Simulation summary

tetragonal BaAlGa2Si (I4mm) was studied in LDA (remark: doubtful: it includes the strain energy of another functional's geometry), where its alloy formation enthalpy from the I4mm parent compounds BaGa3Si and BaAl3Si equals 3.142 meV/atom.